Computed values

HCOOH* → HCO* + OH* on CO/Ir(111) (CO precoverage = 3.9 nm⁻²) (simulation cell of 1.03 nm² in the surface plane) was studied in harmonic transition-state theory on optB88-vdW//rev-vdW-DF2 (remark: the same calculation in rev-vdW-DF2 missed its lab check on clean surfaces' barriers), where its log10 of the forward rate constant in s⁻¹ (200 °C) equals 7.1, its log10 of the forward rate constant in s⁻¹ (300 °C) equals 7.9, its log10 of the forward rate constant in s⁻¹ (400 °C) equals 8.6 and its log10 of the backward rate constant in s⁻¹ (300 °C, per site at unit coverages) equals 10.9.
the elementary step Rh(cod)(ads) + O(ads) → Rh(cyclo[CH2CH2CHCHCH2CHCHCH])(ads) + OH(ads) on Rh(100) (cod: 1,5-cyclooctadiene) was studied in harmonic transition-state theory on optB88-vdW//rev-vdW-DF2 (remark: the same calculation in rev-vdW-DF2 missed its lab check on barriers), where its log10 of the forward rate constant in s⁻¹ (200 °C, per site at unit coverages) equals 2.3, its log10 of the forward rate constant in s⁻¹ (300 °C, per site at unit coverages) equals 4.1, its log10 of the forward rate constant in s⁻¹ (400 °C, per site at unit coverages) equals 5.4 and its log10 of the backward rate constant in s⁻¹ (300 °C, per site at unit coverages) equals 5.5.
HCOOH* → HCO* + OH* on C2H5/Ru(10-15) (C2H5 precoverage = 5.9 nm⁻²) (simulation cell of 1.35 nm² in the surface plane) was studied in harmonic transition-state theory on RPBE//rev-vdW-DF2 (remark: the layer rearranges into a higher form than its reference, and a lower one may exist; the layer has a lower arrangement that the search missed; the barrier may be too high, as the path starts above the reactants' lowest state; the search may have missed a lower arrangement of the layer; the reactant is unbound in this method, so this means little), where its log10 of the forward rate constant in s⁻¹ (200 °C) equals 2.6, its log10 of the forward rate constant in s⁻¹ (300 °C) equals 4.2 and its log10 of the forward rate constant in s⁻¹ (400 °C) equals 5.3.
Within harmonic transition-state theory on optB88-vdW//rev-vdW-DF2, the reaction Mo(PhEt)2* → Mo(PhEt)* + PhEt* on Mo(110) precovered with 9.1 CO per nm² (1.75 nm² cell, PhEt: ethylbenzene) (remark: the same calculation in rev-vdW-DF2 missed its lab check on clean surfaces' barriers; includes a transfer of charge that depends on the cell, and is probably overstated; the path may rise further; only an estimate, as no saddle converged; may be too fast, as any rise to the separated fragments isn't counted) is found to have a log10 of the forward rate constant in s⁻¹ (200 °C) of -2.1, a log10 of the forward rate constant in s⁻¹ (300 °C) of 0.2 and a log10 of the forward rate constant in s⁻¹ (400 °C) of 1.8.